DFT results

| compound | symmetry | case | method | minimum Ar–In interatomic distance in charge state +2 [Å] | minimum Ar–In interatomic distance in charge state 0 [Å] |
|---|---|---|---|---|---|
| In$_4$AsP$_3$ | P-43m, cubic | Ar interstitial (Ar$_{i}$), an ordered alloy | DFT-HSE06 | 2.78 | 2.79 |